Simulation summary

formula & symmetry & case & theory & remark & result \\
\hline
fluorite-type PtSn2 & Fm-3m & In substituting for Pt, 1 in 8 & GGA-PBEsol & doubtful & density of states N(E) averaged over approximately E$_F$ ± 0.4 eV 0.477 states/eV per atom \\
La$_4$Ni$_3$Sb$_8$ & Fmm2 & Cd on the Sb site (site 3 of 3), 1 out of 16 & r2SCAN+SOC & - & density of states N(E) averaged over approximately E$_F$ ± 0.4 eV 0.552 states/eV per atom \\
Ru$_2$GeSi & Fm$\bar{3}$m & - & HSE & - & density of states N(E) averaged over approximately E$_F$ ± 0.4 eV 0.120 states/eV per atom \\
BaCaPd$_{10}$ & Pmmm & neutral Ba self-interstitial, supercell size: 24 atoms & r²SCAN & - & density of states N(E) averaged over approximately E$_F$ ± 0.4 eV 0.734 states/eV per atom \\
WMo$_2$VSe$_8$ & Pmm2 & neutral W self-interstitial, supercell size: 24 atoms & r2SCAN+rVV10 & - & density of states N(E) averaged over approximately E$_F$ ± 0.4 eV 0.222 states/eV per atom; spin polarization near E$_F$ 39.71 %; total spin moment m$_s$ of the cell 4.032 Bohr magnetons; largest single-site spin moment (m$_{max}$) 2.091 Bohr magnetons \\
ScRh$_2$NiB & P4/mmm & neutral vacancy on the Sc sublattice, supercell size: 30 atoms & GGA-PBEsol & - & density of states N(E) averaged over approximately E$_F$ ± 0.4 eV 0.609 states/eV per atom \\
Ca$_8$Sb$_5$Te & I$\bar{4}$ & neutral vacancy on the Sb sublattice (site 2 of 2), supercell size: 28 atoms & WC & doubtful: the average over energy may be far from the value at the Fermi level itself, and can even change the other way & density of states N(E) averaged over approximately E$_F$ ± 0.4 eV 0.115 states/eV per atom \\
Zr2Fe2Cu & C2/c & - & r2SCAN+rVV10 & - & density of states N(E) averaged over approximately E$_F$ ± 0.4 eV 1.011 states/eV per atom \\